Computed values

* AgCuNiSn in Ama2, (010) slab, 8.9-Å-thick slab: HSE06 theoretical energy band gap 0.0 eV